DFT results

- interstitial hydrogen in amorphous indium zinc oxide (In:Zn = 1:5), 150-atom model no. 1: r2SCAN + transition-state theory (remark: a learned potential made the glass; not checked against measurements) ratio of proton to deuteron diffusion coefficients at 100 °C 1.8, ratio of proton to deuteron diffusion coefficients at 200 °C 1.6
- interstitial H in amorphous In-Ga-Zn oxide (In:Ga:Zn = 2:1:1), 171-atom sample no. 7: r2SCAN + transition-state theory (remark: a learned potential made the glass; not checked against measurements) ratio of proton to deuteron diffusion coefficients at 200 °C 1.2, ratio of proton to deuteron diffusion coefficients at 300 °C 1.2, ratio of proton to deuteron diffusion coefficients at 400 °C 1.2